Computed values

| crystal | symmetry | method | result |
|---|---|---|---|
| BaSrNiGe | R3m | r²SCAN+rVV10 | electric field gradient (EFG) Vzz at germanium nuclei 1.31 ×10²¹ V/m²; asymmetry parameter η of the Ge EFG tensor 0.00; absolute value of eQV_zz/h at the germanium nucleus 6.22 MHz; highest pure quadrupole resonance frequency of germanium 1.04 MHz |
| GeLaRbSe₄ | P2₁, No. 4 | r²SCAN+rVV10 | energy above the convex hull 0.0 meV per atom; E_coh 4.25 eV atom⁻¹; volumetric mass density 4.76 g/cm^3 |
| CuTiF6 | P-1 | r²SCAN+U | mean Cu Bader volume 8.7 Å^3; mean Ti Bader volume 6.5 Å^3; mean F Bader volume 14.3 Å^3 |
| CoMoO₆Po | P2₁2₁2, No. 18 | r²SCAN+U+rVV10 | number of electrons in occupied 3d states per Co atom 7.2; barycentre of the filled part of the Co 3d band referenced to the valence band edge Ev -2.44 eV; number of electrons in occupied 4d states per Mo atom 3.4; barycentre of the filled part of the Mo 4d band referenced to the valence band edge Ev -5.04 eV; number of electrons in occupied 6p states per Po atom 1.7; barycentre of the filled part of the Po 6p band referenced to the valence band edge Ev -4.80 eV |